Relaxed structures from a DFT study of these cases:
- a regular As-As bond with added NH near the interface of Al2O3 on As-terminated In0.5Ga0.5As(001)
- a regular As-As bond near the interface of Al2O3 on As-terminated In0.5Ga0.5As(001)

They can include metastable forms and reference structures, such as a clean host or a free molecule. Learned potentials proposed many of the starting structures, and made any amorphous part.

A periodic cell (Al58As56Ga24H5In24NO81, charge +3, net moment 1 μB), relaxed in r2SCAN:
249
Lattice="11.849 0 0 0 11.7451 0 -0.5169 -0.4714 31.2563" pbc="T T T"
As 0.909 0.707 0.242
As 4.122 4.673 0.207
As 7.961 2.057 0.262
As 8.144 7.693 0.275
As 10.627 4.799 0.399
H 5.213 5.71 0.428
As 0.642 6.47 0.474
As 9.592 9.678 0.643
As 3.992 9.911 0.657
In 11.783 2.74 1.57
In 5.737 2.93 1.67
In 5.963 8.588 1.7
Ga 2.606 11.636 1.744
Ga 8.529 -0.017 1.751
Ga 2.57 5.645 1.869
Ga 9.023 5.9 1.884
In 11.666 8.568 1.872
As 4.143 1.35 3.084
As 10.083 1.364 3.115
As 7.393 4.394 3.107
As 4.114 7.187 3.117
As 1.401 4.082 3.315
As 1.412 10.08 3.262
As 7.314 10.166 3.285
As 10.148 7.259 3.531
Ga 8.69 2.805 4.582
In 5.718 5.724 4.638
In 11.605 11.59 4.639
Ga 2.855 2.737 4.712
Ga 2.808 8.633 4.683
In 5.662 11.636 4.672
In 11.718 5.617 4.792
Ga 8.695 8.726 4.81
As 1.438 1.25 6.113
As 7.335 1.338 6.088
As 7.3 7.181 6.149
As 4.194 4.22 6.152
As 10.026 4.188 6.164
As 1.469 7.157 6.162
As 4.124 10.124 6.152
As 10.085 10.159 6.214
In 11.683 2.72 7.574
In 5.774 2.758 7.633
Ga 2.812 5.682 7.591
Ga 8.668 5.688 7.605
In 11.681 8.615 7.618
In 5.731 8.657 7.609
Ga 2.756 11.555 7.634
Ga 8.688 11.626 7.59
As 1.423 4.219 9.025
As 4.173 7.13 9.045
As 7.34 10.133 9.046
As 4.153 1.284 9.087
As 10.075 1.285 9.064
As 7.345 4.22 9.131
As 10.042 7.152 9.07
As 1.407 10.079 9.111
Ga 8.743 2.727 10.542
Ga 2.781 2.782 10.505
In 11.62 5.618 10.491
Ga 2.8 8.559 10.481
Ga 8.669 8.649 10.511
In 5.721 5.691 10.572
In 5.763 11.559 10.551
In 11.635 11.559 10.551
As 1.425 7.059 11.904
As 4.162 10.02 11.933
As 7.412 1.238 12.044
As 1.382 1.351 11.951
As 10.084 4.151 12.046
As 7.319 7.184 12.015
As 10.03 10.082 12.025
As 4.141 4.202 12.053
Ga 2.794 -0.175 13.238
In -0.139 8.558 13.303
Ga 8.686 5.673 13.393
In 5.836 2.749 13.453
Ga 2.671 5.615 13.474
In 5.716 8.621 13.516
Ga 8.766 -0.195 13.584
In -0.184 2.699 13.578
As 1.337 10.206 14.636
As 4.247 1.126 14.709
As 10.208 7.015 14.771
As 3.944 7.189 14.916
As 7.383 4.279 14.978
As 1.431 4.1 15.12
As 7.341 9.996 15.139
As 10.105 1.269 15.187
In 5.362 5.44 16.223
Ga 2.708 8.95 16.178
Ga 2.935 2.426 16.275
In -0.227 5.637 16.498
Ga 9.353 8.521 16.472
In -0.115 11.358 16.489
In 5.586 11.47 16.487
Ga 8.693 2.867 16.552
As 7.115 7.685 16.643
As 0.883 7.832 17.487
As 2.055 0.521 17.744
As 4.577 3.47 17.729
H 8.401 0.295 17.821
As 7.288 1.327 17.845
As 3.671 10.387 17.939
H 5.219 7.982 17.97
N 6.213 8.127 18.126
As 10.923 9.393 18.103
As 9.966 4.512 18.244
H 1.406 7.604 18.89
Al 3.009 3.994 19.396
O 9.664 -0.242 19.722
O 1.4 4.687 19.729
O 6.841 5.997 19.765
O 0.031 1.968 19.887
Al -0.163 3.763 19.86
Al 8.589 5.785 19.95
Al 6.832 7.954 19.876
Al 1.599 1.059 20.077
O 6.926 9.721 20.185
Al 7.462 1.806 20.286
O 8.734 7.57 20.335
O 4.596 0.382 20.36
O 2.776 2.467 20.42
Al 10.428 1.075 20.488
O 9.158 2.363 20.514
O 3.812 5.209 20.5
Al 8.368 10.721 20.517
O 6.053 2.841 20.714
Al 4.468 1.993 20.797
Al 5.454 5.821 20.844
Al 5.714 10.918 20.804
Al 2.12 5.873 21.022
O 7.212 0.227 21.064
O 5.404 7.593 21.059
O 1.177 -0.103 21.277
O 2.622 7.544 21.414
O 11.157 3.877 21.584
O 8.722 5.008 21.567
O 0.374 6.415 21.592
Al 9.843 8.275 21.627
O -0.301 8.921 21.837
O 9.139 9.897 21.87
Al 9.334 3.374 22.002
Al 4.108 8.37 22.04
O 4.746 10.078 22.076
O 10.538 0.779 22.264
O 6.216 5.192 22.367
Al 1.074 7.874 22.401
Al 0.664 10.426 22.371
O 4.333 2.728 22.487
Al 6.136 3.395 22.461
O 1.986 4.811 22.497
O 7.767 2.606 22.604
Al 0.175 5.022 22.63
Al 2.717 3.318 22.947
Al 7.902 5.941 22.907
O 9.277 7.196 22.953
O 1.949 9.417 23.039
Al 9.736 10.849 23.231
Al 11.403 1.885 23.353
O 1.24 2.477 23.372
Al 4.778 11.011 23.634
O 5.878 0.798 23.71
O 10.079 3.038 23.666
O 4.095 7.743 23.735
O 11.418 10.749 23.815
O 8.479 0.055 23.996
Al 7.476 1.509 23.977
O 1.221 7.327 24.109
O 3.534 0.545 24.168
O 7.089 7.114 24.201
O 6.084 3.197 24.295
O 11.443 5.189 24.32
O 8.292 4.888 24.37
O 6.137 10.075 24.41
Al 4.645 1.959 24.476
O 9.06 9.475 24.521
Al 8.812 7.75 24.599
Al 2.574 8.588 24.594
O 3.244 3.338 24.694
Al 5.403 7.218 24.789
Al 9.94 4.332 24.902
O 3.761 9.985 24.885
O -0.072 1.411 25.036
Al 7.73 10.494 24.987
Al 6.679 4.639 25.129
Al 1.48 2.385 25.28
O 5.131 5.517 25.296
Al 0.806 6.103 25.338
Al -0.146 -0.291 25.407
Al 3.011 -0.289 25.712
O 7.893 1.682 25.784
Al 3.628 4.659 25.869
O 9.579 6.984 25.929
O 2.467 5.912 25.957
Al 5.333 9.873 26.025
O 1.344 10.745 25.955
O 2.446 1.31 26.324
O 4.951 1.97 26.285
O 0.959 3.694 26.282
O 5.344 8.112 26.328
O 9.848 3.473 26.44
O 2.231 8.444 26.365
O 10.295 0.022 26.484
Al 9.532 1.672 26.579
O 7.128 10.282 26.622
Al 6.569 2.318 26.783
O 6.817 4.083 26.766
O 0.288 6.707 26.935
O 4.414 11.122 26.914
Al 10.571 7.556 27.24
O 11.143 9.248 27.281
Al 1.128 9.556 27.371
O 3.524 3.86 27.483
Al 2.142 6.97 27.503
Al 3.504 2.042 27.567
Al 1.097 3.658 28.017
Al 10.617 10.823 28.001
Al 5.218 7.61 28.05
Al 9.691 3.704 28.294
O 3.841 6.522 28.263
Al 7.692 10.019 28.287
O 9.383 1.926 28.354
O 6.904 2.015 28.449
Al 6.759 4.833 28.363
O 6.595 6.569 28.429
O 8.395 8.458 28.378
O 0.457 11.13 28.396
O 1.853 2.137 28.654
O 11.344 4.108 28.7
O 1.685 5.303 28.713
O 1.761 8.431 28.718
Al 4.756 11.23 28.675
O 8.466 4.904 28.768
O 10.323 6.76 28.83
O 4.7 9.138 28.801
O 9.054 11.108 28.755
O 4.452 1.338 28.931
Al 3.628 4.888 29.002
O 6.544 11.166 29.043
Al 8.432 6.846 29.081
Al 8.016 0.806 29.218
O 5.432 4.093 29.246
O 2.966 11.029 29.198
Al -0.092 5.75 29.316
Al 1.545 0.461 29.366
Al 3.064 9.268 29.57
Al 5.677 2.351 29.722
H 9.489 9.397 30.466

A periodic cell (Al58As56Ga24H5In24NO81, charge +3, net moment 1 μB), relaxed in r2SCAN:
249
Lattice="11.849 0 0 0 11.7451 0 -0.5169 -0.4714 31.2563" pbc="T T T"
As 7.938 2.057 0.212
As 4.109 4.694 0.165
As 0.585 6.504 0.217
As 8.28 7.781 0.187
As 0.933 0.703 0.264
As 10.616 4.794 0.291
H 5.197 5.734 0.384
As 9.704 9.778 0.6
As 3.738 9.505 0.911
In 6.194 8.858 1.419
In 11.822 2.802 1.538
In 5.682 2.949 1.59
Ga 8.572 0.064 1.727
Ga 2.449 5.75 1.657
Ga 9.08 5.926 1.816
In 11.735 8.553 1.779
Ga 2.554 11.6 1.835
As 3.862 7.604 2.623
As 4.136 1.37 3.049
As 7.378 4.446 2.981
As 10.075 1.492 3.083
As 1.42 4.212 3.24
As 1.246 10.175 3.317
As 7.355 10.265 3.256
As 10.167 7.311 3.461
Ga 2.848 2.823 4.628
Ga 8.669 2.9 4.568
Ga 2.717 8.747 4.623
In 5.662 -0.048 4.661
In 11.525 0.01 4.686
In 5.916 5.749 4.686
In 11.715 5.68 4.767
Ga 8.749 8.81 4.752
As 1.442 1.376 6.088
As 7.322 1.422 6.062
As 10.014 4.274 6.146
As 4.171 4.36 6.054
As 1.46 7.235 6.126
As 4.099 10.179 6.104
As 7.335 7.339 6.151
As 10.067 10.244 6.217
Ga 2.753 -0.102 7.603
Ga 8.661 -0.04 7.599
In 11.672 2.813 7.589
In 5.762 2.875 7.591
Ga 2.799 5.784 7.584
Ga 8.684 5.783 7.616
In 5.686 8.748 7.628
In 11.695 8.71 7.615
As 4.146 1.385 9.044
As 1.422 4.317 9.022
As 7.306 10.226 9.046
As 10.071 1.352 9.056
As 7.327 4.326 9.1
As 4.154 7.196 9.064
As 10.049 7.256 9.069
As 1.42 10.176 9.102
Ga 8.722 2.817 10.509
Ga 2.778 2.861 10.508
In 11.633 5.729 10.519
Ga 2.788 8.646 10.519
Ga 8.651 8.746 10.52
In 5.736 -0.084 10.565
In 11.636 -0.118 10.572
In 5.695 5.745 10.607
As 1.412 1.41 11.96
As 7.37 1.383 12.014
As 10.076 4.22 12.002
As 1.409 7.169 11.969
As 7.286 7.273 12.002
As 4.186 10.078 11.966
As 10.002 10.18 12.03
As 4.125 4.242 12.098
Ga 2.781 -0.159 13.277
Ga 8.634 5.711 13.343
In 11.617 8.62 13.375
Ga 8.7 -0.047 13.55
In -0.163 2.796 13.549
Ga 2.701 5.715 13.526
In 5.785 2.771 13.558
In 5.736 8.685 13.609
As 1.284 10.279 14.67
As 4.215 1.089 14.844
As 10.058 7.049 14.77
As 7.305 4.403 14.971
As 3.995 7.227 15.016
As 7.397 10.186 15.05
As 10.113 1.385 15.12
As 1.413 4.199 15.117
Ga 2.614 8.94 16.187
Ga 2.901 2.515 16.308
Ga 8.932 8.614 16.269
Ga 8.736 3.029 16.438
In 5.526 5.676 16.521
In 11.524 5.69 16.467
In -0.218 11.427 16.516
In 5.791 -0.122 16.612
As 0.668 7.908 17.424
As 7.029 7.606 17.475
H 8.54 0.519 17.825
As 1.97 0.63 17.804
As 7.414 1.537 17.808
As 4.539 3.529 17.76
As 10.63 9.415 17.919
H 5.406 9.588 18.153
As 9.997 4.493 18.258
As 3.117 10.214 18.278
N 5.027 10.504 18.424
H 1.121 7.689 18.852
Al 2.991 3.997 19.455
O 9.597 -0.267 19.751
O 1.383 4.693 19.764
O 6.867 5.881 19.843
Al -0.162 3.737 19.898
Al 6.942 7.832 19.934
O 0.029 1.946 19.962
Al 8.629 5.698 19.977
O 6.935 9.58 20.134
Al 1.631 1.066 20.183
Al 7.455 1.802 20.249
O 8.78 7.463 20.407
Al 5.503 10.844 20.35
O 4.318 0.396 20.459
Al 10.413 1.028 20.487
O 9.159 2.33 20.522
Al 8.274 10.669 20.495
O 2.727 2.552 20.632
O 3.804 5.178 20.572
O 6.049 2.831 20.72
O 7.027 0.175 20.789
Al 4.46 2.004 20.837
Al 5.459 5.747 20.893
Al 2.1 5.854 21.071
O 5.425 7.513 21.05
O 1.146 -0.108 21.34
O 2.596 7.523 21.429
O 11.158 3.85 21.624
O 8.734 4.938 21.604
O 0.354 6.38 21.652
Al 9.831 8.25 21.66
O -0.321 8.893 21.845
O 9.092 9.871 21.864
O 4.709 10.023 21.915
Al 9.346 3.313 22.023
Al 4.122 8.323 21.997
O 10.504 0.727 22.271
O 6.23 5.139 22.427
Al 1.044 7.844 22.434
Al 0.65 10.385 22.386
O 4.388 2.698 22.538
Al 6.165 3.342 22.479
O 1.99 4.798 22.546
O 7.776 2.527 22.594
Al 0.183 4.979 22.687
Al 2.706 3.247 22.825
Al 7.926 5.884 22.926
O 9.274 7.15 22.977
O 1.914 9.377 23.065
Al 9.739 10.857 23.179
Al 11.415 1.832 23.332
O 1.232 2.445 23.319
Al 4.786 10.961 23.477
O 5.887 0.738 23.686
O 10.085 2.972 23.689
O 4.085 7.698 23.713
O 11.393 10.695 23.817
O 8.458 0.005 23.965
Al 7.47 1.465 23.985
O 3.532 0.477 24.108
O 1.159 7.317 24.168
O 6.126 3.124 24.322
O 7.09 7.038 24.252
O 6.105 9.99 24.322
Al 4.637 1.896 24.423
O 8.302 4.832 24.39
O 11.439 5.139 24.382
O 9.05 9.424 24.525
Al 8.818 7.705 24.608
Al 2.563 8.547 24.586
O 3.218 3.261 24.653
Al 5.384 7.169 24.775
O 3.758 9.934 24.843
Al 9.939 4.265 24.919
Al 7.692 10.426 24.893
O -0.016 1.34 24.989
Al 6.66 4.618 25.108
Al 1.522 2.331 25.228
O 5.088 5.465 25.273
Al -0.122 -0.343 25.389
Al 0.73 6.118 25.418
Al 3.014 -0.352 25.661
O 7.926 1.629 25.779
Al 3.574 4.592 25.816
O 9.66 6.953 25.9
Al 5.302 9.832 25.949
O 1.353 10.667 25.949
O 2.408 5.848 25.971
O 4.966 1.848 26.241
O 2.461 1.233 26.293
O 0.982 3.578 26.298
O 5.328 8.078 26.323
O 2.238 8.368 26.371
O 10.372 0.026 26.515
O 9.846 3.425 26.464
O 7.101 10.253 26.545
Al 9.545 1.637 26.594
Al 6.572 2.273 26.722
O 6.793 4.045 26.746
O 4.353 10.985 26.949
O 0.257 6.638 27.133
Al 10.365 7.673 27.314
O 11.179 9.25 27.315
O 3.582 3.771 27.425
Al 1.169 9.495 27.385
Al 3.543 1.952 27.51
Al 2.212 6.915 27.507
Al 1.117 3.539 28.021
Al 5.222 7.567 28.039
Al 10.707 10.843 28.022
O 8.542 8.388 28.147
O 3.883 6.445 28.236
Al 7.759 9.963 28.163
Al 9.701 3.661 28.32
Al 6.752 4.79 28.336
O 6.912 1.923 28.384
O 9.4 1.876 28.382
O 6.621 6.548 28.417
O 0.566 11.07 28.436
O 11.366 4.089 28.645
O 1.911 2.046 28.668
O 1.765 5.185 28.667
O 1.822 8.366 28.738
Al 4.778 11.108 28.695
O 9.092 11.05 28.712
O 8.45 4.854 28.752
O 10.252 6.721 28.822
O 4.471 1.236 28.895
Al 3.639 4.796 28.941
Al -0.036 5.815 28.936
O 4.721 9.031 28.909
Al 8.427 6.799 29.024
O 6.591 11.045 29.006
Al 8.027 0.738 29.179
O 5.448 4.022 29.225
Al 1.645 0.389 29.429
O 3.062 10.916 29.437
Al 5.695 2.271 29.651
Al 3.096 9.132 29.691
H 9.586 9.518 30.423

A periodic cell (Al58As56Ga24H5In24NO81, charge +4), relaxed in r2SCAN:
249
Lattice="11.849 0 0 0 11.7451 0 -0.5169 -0.4714 31.2563" pbc="T T T"
As 7.964 2.064 0.247
As 4.111 4.693 0.192
As 0.582 6.494 0.232
As 8.287 7.774 0.207
As 0.915 0.68 0.288
As 10.613 4.784 0.304
H 5.198 5.733 0.417
As 9.713 9.77 0.618
As 3.738 9.482 0.944
In 6.203 8.866 1.415
In 11.816 2.79 1.548
In 5.683 2.937 1.604
Ga 8.58 0.056 1.743
Ga 2.442 5.741 1.677
Ga 9.079 5.91 1.831
In 11.738 8.538 1.793
Ga 2.547 11.585 1.853
As 3.863 7.577 2.656
As 7.373 4.438 2.988
As 4.13 1.36 3.05
As 10.076 1.484 3.098
As 1.415 4.195 3.247
As 1.243 10.157 3.332
As 7.358 10.256 3.264
As 10.166 7.299 3.47
Ga 2.848 2.813 4.629
Ga 8.66 2.89 4.569
In 5.883 5.772 4.645
Ga 2.712 8.73 4.632
In 5.657 -0.057 4.654
In 11.523 -0.004 4.689
In 11.712 5.665 4.766
Ga 8.748 8.797 4.753
As 4.173 4.357 6.041
As 1.444 1.359 6.082
As 7.314 1.409 6.058
As 10.009 4.258 6.141
As 1.455 7.218 6.126
As 7.331 7.317 6.136
As 4.096 10.173 6.097
As 10.061 10.234 6.217
Ga 2.752 -0.114 7.593
Ga 8.654 -0.049 7.59
In 11.67 2.795 7.567
In 5.758 2.87 7.575
Ga 2.801 5.769 7.569
Ga 8.672 5.757 7.601
In 5.697 8.745 7.595
In 11.685 8.691 7.598
As 10.064 1.348 9.042
As 4.144 1.378 9.03
As 1.419 4.298 8.997
As 4.169 7.195 9.026
As 10.039 7.233 9.048
As 7.311 10.205 9.036
As 7.33 4.295 9.101
As 1.407 10.161 9.08
In 5.74 -0.094 10.531
In 11.623 -0.126 10.538
Ga 2.769 2.849 10.481
Ga 8.729 2.791 10.523
In 11.61 5.689 10.478
Ga 2.791 8.632 10.461
Ga 8.653 8.717 10.499
In 5.71 5.754 10.565
As 1.373 1.415 11.926
As 1.417 7.128 11.882
As 4.155 10.09 11.908
As 7.399 1.31 12.027
As 10.073 4.212 12.023
As 4.131 4.256 12.033
As 7.313 7.242 12
As 10.017 10.141 12.008
Ga 2.779 -0.117 13.22
In -0.159 8.607 13.295
Ga 8.675 5.726 13.386
In 5.824 2.81 13.453
Ga 2.657 5.671 13.453
In 5.71 8.685 13.5
Ga 8.75 -0.136 13.572
In -0.195 2.756 13.563
As 1.324 10.258 14.612
As 4.233 1.178 14.693
As 10.202 7.052 14.766
As 3.938 7.237 14.887
As 7.376 4.333 14.983
As 1.422 4.152 15.105
As 7.337 10.054 15.119
As 10.099 1.319 15.169
Ga 2.693 8.991 16.148
In 5.329 5.478 16.216
Ga 2.919 2.469 16.267
In 5.574 -0.227 16.467
In -0.239 5.67 16.505
Ga 9.333 8.565 16.456
In -0.129 11.396 16.474
Ga 8.688 2.903 16.554
As 7.096 7.718 16.629
As 0.875 7.871 17.468
As 2.044 0.549 17.732
As 4.564 3.503 17.723
H 8.397 0.316 17.797
As 7.287 1.351 17.837
As 3.663 10.415 17.909
H 5.212 7.966 17.986
N 6.21 8.089 18.14
As 10.911 9.428 18.086
As 9.977 4.511 18.258
H 1.406 7.652 18.869
Al 3.005 3.982 19.417
O 9.643 -0.255 19.722
O 1.395 4.67 19.768
O 6.833 5.973 19.795
O 0.027 1.948 19.91
Al -0.166 3.745 19.894
Al 6.823 7.922 19.896
Al 8.584 5.76 19.967
Al 1.598 1.038 20.083
O 6.913 9.69 20.199
Al 7.459 1.784 20.284
O 8.733 7.546 20.336
O 4.578 0.346 20.374
O 2.78 2.446 20.426
Al 10.42 1.052 20.493
O 9.155 2.342 20.53
O 3.805 5.179 20.538
Al 8.355 10.694 20.517
O 6.044 2.81 20.728
Al 4.463 1.956 20.815
Al 5.702 10.887 20.817
Al 5.446 5.792 20.874
O 7.2 0.203 21.06
Al 2.11 5.839 21.069
O 5.392 7.563 21.088
O 1.185 -0.135 21.279
O 2.603 7.508 21.46
O 11.161 3.844 21.625
O 8.716 4.976 21.582
Al 9.839 8.247 21.627
O 0.363 6.37 21.661
O -0.301 8.886 21.842
O 9.138 9.871 21.867
Al 9.334 3.346 22.023
Al 4.092 8.334 22.072
O 4.734 10.042 22.093
O 10.538 0.74 22.27
O 6.21 5.156 22.397
Al 0.673 10.389 22.368
O 4.332 2.679 22.509
Al 6.132 3.357 22.476
O 1.998 4.788 22.549
Al 1.051 7.836 22.452
O 7.765 2.579 22.621
Al 0.185 4.972 22.698
Al 7.896 5.902 22.926
O 9.259 7.166 22.948
Al 2.723 3.284 22.968
O 1.947 9.381 23.066
Al 9.749 10.836 23.213
Al 11.412 1.85 23.355
O 1.243 2.45 23.377
Al 4.772 10.967 23.648
O 5.882 0.748 23.717
O 10.082 2.996 23.691
O 4.078 7.707 23.774
O 11.421 10.698 23.814
O 8.48 0.016 23.988
Al 7.481 1.469 23.981
O 3.533 0.489 24.197
O 7.086 7.074 24.24
O 1.154 7.337 24.191
O 6.076 3.151 24.316
O 8.285 4.851 24.395
O -0.404 5.146 24.394
O 6.125 10.024 24.424
Al 4.647 1.903 24.486
O 9.062 9.443 24.528
Al 8.823 7.72 24.592
Al 2.556 8.559 24.629
O 3.246 3.275 24.718
Al 5.397 7.188 24.82
Al 9.93 4.284 24.929
O 3.764 9.938 24.922
O -0.041 1.34 25.018
Al 7.726 10.457 24.967
Al 6.657 4.605 25.136
Al 1.498 2.312 25.295
O 5.104 5.484 25.317
Al -0.128 -0.354 25.404
Al 0.723 6.134 25.442
Al 3.01 -0.352 25.747
O 7.921 1.639 25.783
Al 3.592 4.615 25.879
O 9.664 6.976 25.892
O 2.402 5.849 25.992
Al 5.334 9.838 26.047
O 1.348 10.662 25.975
O 4.975 1.848 26.289
O 0.976 3.571 26.344
O 2.454 1.235 26.36
O 5.353 8.082 26.375
O 2.231 8.367 26.407
O 10.359 0.01 26.528
O 9.842 3.434 26.47
Al 9.551 1.64 26.598
O 7.137 10.272 26.617
Al 6.584 2.258 26.767
O 6.796 4.03 26.771
O 4.365 10.995 27.016
O 0.252 6.64 27.154
Al 10.34 7.682 27.335
O 11.173 9.252 27.343
Al 1.159 9.488 27.422
O 3.586 3.775 27.47
Al 2.205 6.909 27.542
Al 3.547 1.958 27.572
Al 10.712 10.849 28.049
Al 1.121 3.542 28.067
Al 5.227 7.561 28.087
O 8.55 8.382 28.174
Al 7.775 9.96 28.237
Al 9.707 3.662 28.332
O 3.886 6.44 28.258
O 6.924 1.909 28.423
O 9.412 1.876 28.386
Al 6.757 4.784 28.362
O 6.626 6.54 28.45
O 0.573 11.073 28.456
O 1.92 2.053 28.721
O 11.367 4.091 28.67
O 1.765 5.195 28.693
O 8.454 4.847 28.769
O 10.247 6.715 28.834
O 1.818 8.363 28.772
Al 4.785 11.113 28.766
O 9.108 11.053 28.762
O 4.482 1.239 28.949
Al 3.643 4.8 28.986
Al -0.041 5.82 28.956
O 4.72 9.024 28.951
Al 8.429 6.789 29.058
O 6.598 11.034 29.073
Al 8.052 0.744 29.224
O 5.459 4.018 29.256
Al 1.643 0.387 29.471
O 3.063 10.914 29.485
Al 5.712 2.273 29.696
Al 3.091 9.127 29.728
H 9.602 9.499 30.443
